Calculations on a Sb atom (bonded to 3 Br) of gaseous antimony tribromide (SbBr3) (free gas-phase molecule) with PBEsol ΔSCF on r2SCAN+rVV10 geometries (remark: its lab check passed, but lacked some of these elements; its calibration, in a metal, may not carry over) yield a Sb 3d5/2 BE (vs. E_vac, one-point calibration to experiment) of 537.15 eV.